Simulation summary

PBEsol run on VMoS₄ [P6̄m2, #187], biaxially strained by +1.5% in the (0001) plane, cell otherwise fixed finished: density of states within about 0.2 eV of the Fermi energy = 0.346 states/eV per atom, spin polarization around the Fermi energy = -38.21 %, maximum local spin moment = 0.780 μB
PBE run on CrZrN₂ [P4/mmm, #123], +2.25% biaxial strain parallel to (001) finished: density of states within about 0.2 eV of the Fermi energy = 0.392 states/eV per atom, mean Fermi speed = 5.204 10⁵ m/s, spin polarization around the Fermi energy = 34.59 %, maximum local spin moment = 2.899 μB, E(ε) − E(0) = 15.82 meV/atom, mean in-plane stress σ∥ (positive = tensile) = 9.746 GPa
vdW-DF-C09 run on NiPt₂CoSi₄ [Pm, #6], +2% uniaxial deformation along [001] finished: density of states within about 0.2 eV of the Fermi energy = 0.260 states/eV per atom
WC run on Sn₃Ni₃Si [Cm, #8] finished: density of states within about 0.2 eV of the Fermi energy = 0.398 states/eV per atom
PBEsol run on WTa [Cmmm, #65], -4.5% uniaxial deformation along [010] finished: density of states within about 0.2 eV of the Fermi energy = 0.668 states/eV per atom, mean Fermi speed = 6.991 10⁵ m/s, E(ε) − E(0) = 24.54 meV/atom, uniaxial stress (tension positive) = -11.28 GPa
r2SCAN run on Al₂RhFe [Fm3̄m, #225] (remark: doubtful) finished: density of states within about 0.2 eV of the Fermi energy = 0.433 states/eV per atom
PBEsol run on RuCo [R3̄m, #166], at the lattice parameters of CoFe (remark: doubtful) finished: density of states within about 0.2 eV of the Fermi energy = 1.150 states/eV per atom
PBEsol run on CrVBa₂O₆ [P4/mmm, #123] finished: density of states within about 0.2 eV of the Fermi energy = 0.442 states/eV per atom, spin polarization around the Fermi energy = 38.06 %, maximum local spin moment = 2.044 μB
WC run on metallic silver [R3̄m, #166], 4 GPa finished: density of states within about 0.2 eV of the Fermi energy = 0.277 states/eV per atom, mean Fermi speed = 12.96 10⁵ m/s
PBEsol run on CuSrOS [Pmmm, #47] (remark: doubtful) finished: density of states within about 0.2 eV of the Fermi energy = 0.332 states/eV per atom
LDA run on ZrBaGe₂ [Pmn2₁, #31], -2% uniaxial deformation along [010] finished: density of states within about 0.2 eV of the Fermi energy = 0.625 states/eV per atom, E(ε) − E(0) = 3.098 meV/atom, uniaxial stress (tension positive) = -2.005 GPa
rev-vdW-DF2 run on PdTe2 [P-3m1] finished: density of states within about 0.2 eV of the Fermi energy = 0.509 states/eV per atom, mean Fermi speed = 6.169 10⁵ m/s
PBE run on Cu₂CaBaSe₄ [P4/mmm, #123], at the lattice parameters of SrCaCu₂Se₄ finished: density of states within about 0.2 eV of the Fermi energy = 0.328 states/eV per atom
PBE+SOC run on MnP-type palladium monogermanide [Pnma, #62] (remark: doubtful: the k-mesh, or the interpolation on it, may be too coarse) finished: density of states within about 0.2 eV of the Fermi energy = 0.262 states/eV per atom
LAK run on CrRuCN [P6̄m2, #187], at the lattice parameters of RuMoCN (remark: doubtful) finished: density of states within about 0.2 eV of the Fermi energy = 0.665 states/eV per atom
vdW-DF-cx run on PtSTe [P3m1, #156], 1 GPa finished: density of states within about 0.2 eV of the Fermi energy = 0.286 states/eV per atom, mean Fermi speed = 4.876 10⁵ m/s
LDA run on ZnMnSeTe [P3m1, #156] (remark: not the ground state) finished: density of states within about 0.2 eV of the Fermi energy = 0.519 states/eV per atom, mean Fermi speed = 3.463 10⁵ m/s, spin polarization around the Fermi energy = -9.22 %, maximum local spin moment = 4.012 μB
PBE run on Ag2InSn [P-6m2], +1.5% uniaxial strain along [0001] finished: density of states within about 0.2 eV of the Fermi energy = 0.397 states/eV per atom, E(ε) − E(0) = 1.087 meV/atom, uniaxial stress (tension positive) = 1.222 GPa
PBE run on zirconium(IV) carbide [P6₃/mmc, #194] finished: density of states within about 0.2 eV of the Fermi energy = 0.102 states/eV per atom
PBE run on NiPdSi₂ [Pmn2₁, #31] finished: density of states within about 0.2 eV of the Fermi energy = 0.266 states/eV per atom
PW91 run on InPdAu₂ [P4/mmm, #123], -1% biaxial strain parallel to (001) finished: density of states within about 0.2 eV of the Fermi energy = 0.416 states/eV per atom, mean Fermi speed = 7.201 10⁵ m/s
LAK run on Hf4CN2 [I-4m2], -2.4% biaxial strain in the (100) plane finished: density of states within about 0.2 eV of the Fermi energy = 0.421 states/eV per atom
GFN1-xTB (tight binding) run on R8 germanium, +2.4% biaxial strain parallel to (0001) (remark: doubtful: the average over energy may be far from the value at the Fermi level itself, and can even change the other way) finished: density of states within about 0.2 eV of the Fermi energy = 0.090 states/eV per atom
PBEsol run on Ba2TiNbS6 [P-3m1] finished: density of states within about 0.2 eV of the Fermi energy = 0.111 states/eV per atom